DFT results

LaAcCrN4 [P2_1/m, #11] / r²SCAN / r²SCAN bandgap excluding SOC: 2.05 eV
MgZrWO6 [P4_2nm, #102] / r²SCAN / r²SCAN bandgap excluding SOC: 2.87 eV
GeO2 [Pbcn, #60] / r²SCAN / r²SCAN bandgap excluding SOC: 2.79 eV [measured: GeO2 (amorphous): optical gap 5.6 eV (absorption edge, fused glass)]
C20H12N2O4Pb [P-1, #2] / r²SCAN / r²SCAN bandgap excluding SOC: 2.48 eV
BaSrOTe [P4/nmm] / r²SCAN / r²SCAN bandgap excluding SOC: 1.97 eV
Ba4SrCl10 [I4/m] / r²SCAN / r²SCAN bandgap excluding SOC: 5.95 eV
pure-silica zeolite A (SiO2) / r²SCAN / r²SCAN bandgap excluding SOC: 6.37 eV [measured: SiO2 (hexagonal, P3121): band gap 8.9 eV (direct)]
CsCuH2 [R-3m, #166] / r²SCAN / r²SCAN bandgap excluding SOC: 0.44 eV
LaAgTe2 [P2_1/c, #14] / r²SCAN / r²SCAN bandgap excluding SOC: 1.59 eV
C8H6N2O3 [P2_1/c, #14] / r²SCAN / r²SCAN bandgap excluding SOC: 2.02 eV
SrGa4O7 [Pmn2_1, #31] / r²SCAN / r²SCAN bandgap excluding SOC: 3.36 eV
Li4TeS [P4/mmm] / r²SCAN / r²SCAN bandgap excluding SOC: 2.76 eV
Li4P2O7 [P-1] / r²SCAN / r²SCAN bandgap excluding SOC: 6.49 eV
Pb2PdO6 [Pnnm, #58] / r²SCAN / r²SCAN bandgap excluding SOC: 0.68 eV
Bi4PdO7 [C2/m, #12] / r²SCAN / r²SCAN bandgap excluding SOC: 0.22 eV
Sr3OTe2 [C2/c] / r²SCAN / r²SCAN bandgap excluding SOC: 2.89 eV
Ag2HgSiSe2S2 [C2, #5] / r²SCAN / r²SCAN bandgap excluding SOC: 0.65 eV
Sr2CaS3 [P-3m1, #164] / r²SCAN / r²SCAN bandgap excluding SOC: 2.83 eV
Na2Lu(CO3)(PO4) [P21/m] / r²SCAN / r²SCAN bandgap excluding SOC: 5.14 eV
Cs4Ge3Br10 [I4/mmm, #139] / r²SCAN / r²SCAN bandgap excluding SOC: 0.94 eV
K2YbMgAs2 [P-4m2, #115] / r²SCAN / r²SCAN bandgap excluding SOC: 0.28 eV
SrGa2O4 [Ama2, #40] / r²SCAN / r²SCAN bandgap excluding SOC: 3.42 eV [measured: SrGa2O4 (phase not stated): optical gap 4.7 eV (optical absorption)]
K2NaIrCl6 [I4/m] / r²SCAN / r²SCAN bandgap excluding SOC: 2.14 eV
Li2Pb9(P4O13)2(P2O7)2 [P-1, #2] / r²SCAN / r²SCAN bandgap excluding SOC: 4.43 eV
Na2Mg2RuH8 [Pbam, #55] / r²SCAN / r²SCAN bandgap excluding SOC: 3.19 eV
RhSbS3 [Pnma, #62] / r²SCAN / r²SCAN bandgap excluding SOC: 0.76 eV
RbMgVO4 [F-43m, #216] / r²SCAN / r²SCAN bandgap excluding SOC: 4.09 eV
MgWO3(TeO3) [R3] / r²SCAN / r²SCAN bandgap excluding SOC: 3.52 eV
Tl2TeO2F4 [C2/m] / r²SCAN / r²SCAN bandgap excluding SOC: 3.18 eV
UO2(H3PO2)(H2PO2)2 [P2_12_12_1, #19] / r²SCAN / r²SCAN bandgap excluding SOC: 2.69 eV
elpasolite Cs2NaYF6 [Fm-3m, #225] / r²SCAN / r²SCAN bandgap excluding SOC: 8.10 eV
C6H5FN2O [P2_1/c, #14] / r²SCAN / r²SCAN bandgap excluding SOC: 2.90 eV